Simulation summary

Crystal & Space group & Theory & Density of electronic states g(E) within roughly 0.2 eV on either side of the Fermi level [states/eV per atom] \\
\hline
TiNbSi2 & Cmmm & WC & 0.533 \\
Hf₉Zr & P6̄m2 & AM05 & 0.751 \\